First-principles data

With DFT (PBE), we obtain for GeBiInTe4 (I-4m2) (under an applied pressure of 4 GPa) (remark: doubtful) a density of states within about 0.2 eV of the Fermi level of 0.267 states/eV per atom.
Calculations on SnReS2Se2 (P3m1) (+1.5% (0001) biaxial strain, out-of-plane dimension fixed) with PBE+D3(BJ) yield a density of states within about 0.2 eV of the Fermi level of 0.407 states/eV per atom, an energy relative to the unstrained cell of 5.487 meV/atom and a mean in-plane stress, positive in tension of 2.996 GPa.
With DFT (PBEsol), we obtain for BiRuO3 (R3c) (+1.2% uniaxial strain along [0001]) a density of states within about 0.2 eV of the Fermi level of 0.637 states/eV per atom, an energy relative to the unstrained cell of 0.658 meV/atom and a uniaxial stress, positive in tension of 1.687 GPa.
Calculations on rock-salt TaC (Fm-3m) (+2.25% biaxial strain in the (110) plane, other dimensions held) with DFT (PBE) yield a density of states within about 0.2 eV of the Fermi level of 0.321 states/eV per atom and a mean Fermi velocity of 9.347 10⁵ m/s.
Calculations on hexagonal close-packed titanium with DFT (PBEsol) yield a density of states within about 0.2 eV of the Fermi level of 1.065 states/eV per atom and a mean Fermi velocity of 2.760 10⁵ m/s.
Calculations on ordered Ta0.5Nb0.5C (P-6m2) with rev-vdW-DF2 yield a density of states within about 0.2 eV of the Fermi level of 0.446 states/eV per atom.
Calculations on PbZnSSe (P4/mmm) with DFT (PBEsol) yield a density of states within about 0.2 eV of the Fermi level of 0.215 states/eV per atom and a mean Fermi velocity of 7.226 10⁵ m/s.
Calculations on Ti2NbVN4 (C2/m) (+2.4% biaxial strain parallel to (001)) with DFT (PBEsol) yield a density of states within about 0.2 eV of the Fermi level of 0.474 states/eV per atom, an energy relative to the unstrained cell of 19.82 meV/atom and a mean in-plane stress, positive in tension of 13.77 GPa.
Calculations on TcN (technetium mononitride) (Pm-3m) (under an applied pressure of 3 GPa) with DFT (PBEsol) yield a density of states within about 0.2 eV of the Fermi level of 0.631 states/eV per atom.
Calculations on AgBi (P4/mmm) with PBE+D3 yield a density of states within about 0.2 eV of the Fermi level of 0.391 states/eV per atom and a mean Fermi velocity of 11.49 10⁵ m/s.
With DFT (PBEsol), we obtain for Mg2AgSn2 (I4_1/amd) a density of states within about 0.2 eV of the Fermi level of 0.417 states/eV per atom.
With WC, we obtain for RhNi4 (R-3m) a density of states within about 0.2 eV of the Fermi level of 1.632 states/eV per atom, a spin polarisation near the Fermi level of -56.04 % and a largest spin moment on one atom of 0.763 μB.
Calculations on EuFe2PAs (I4mm) with WC (remark: doubtful) yield a density of states within about 0.2 eV of the Fermi level of 0.843 states/eV per atom and a spin polarisation near the Fermi level of 37.57 %.
With DFT (PBE), we obtain for FeIr2Ni (P-6m2) a density of states within about 0.2 eV of the Fermi level of 1.075 states/eV per atom, a mean Fermi velocity of 3.209 10⁵ m/s, a spin polarisation near the Fermi level of 35.97 % and a largest spin moment on one atom of 1.975 μB.
With DFT (PBEsol), we obtain for CrFeCoSi (F-43m) (remark: doubtful) a density of states within about 0.2 eV of the Fermi level of 0.891 states/eV per atom, a mean Fermi velocity of 1.637 10⁵ m/s, a spin polarisation near the Fermi level of 24.68 % and a largest spin moment on one atom of 2.303 μB.
With WC, we obtain for rock-salt HfN (Fm-3m) a density of states within about 0.2 eV of the Fermi level of 0.301 states/eV per atom and a mean Fermi velocity of 10.98 10⁵ m/s.
Calculations on Mn2FeCo (P4/mmm) with PBE+rVV10L yield a density of states within about 0.2 eV of the Fermi level of 0.978 states/eV per atom, a spin polarisation near the Fermi level of 79.75 % and a largest spin moment on one atom of 2.771 μB.
With DFT-LDA, we obtain for FeNiS4 (P2/m) a density of states within about 0.2 eV of the Fermi level of 0.558 states/eV per atom.
Calculations on beta-LiAg (Pm-3m) with DFT-LDA yield a density of states within about 0.2 eV of the Fermi level of 0.301 states/eV per atom, a shear modulus (Hill average) of 16.65 GPa, a Young's modulus (Hill average) of 45.64 GPa, an elastic constant C11 of 64.05 GPa, an elastic constant C12 of 56.48 GPa and an elastic constant C44 of 39.20 GPa.
With RPBE, we obtain for A15 niobium-germanium (Pm-3n) (+1% biaxial strain parallel to (110)) a density of states within about 0.2 eV of the Fermi level of 1.292 states/eV per atom.
Calculations on GeS (F-43m) with rVV10 (remark: doubtful) yield a density of states within about 0.2 eV of the Fermi level of 0.122 states/eV per atom.
Calculations on ErGa2 (P6/mmm) (-0.5% biaxial strain in the (10-10) plane) with SCAN yield a density of states within about 0.2 eV of the Fermi level of 0.767 states/eV per atom, a mean Fermi velocity of 3.653 10⁵ m/s, a spin polarisation near the Fermi level of -54.93 % and a largest spin moment on one atom of 2.989 μB.
Calculations on GeHf3C3Sn (P3m1) with DFT (PBE) yield a density of states within about 0.2 eV of the Fermi level of 0.277 states/eV per atom.
Calculations on CuPt-ordered Ga2AsSb (R3m) (-1% uniaxial strain along [0001]) with DFT (PBE) yield a density of states within about 0.2 eV of the Fermi level of 0.029 states/eV per atom, an energy relative to the unstrained cell of 1.170 meV/atom and a uniaxial stress, positive in tension of -1.045 GPa.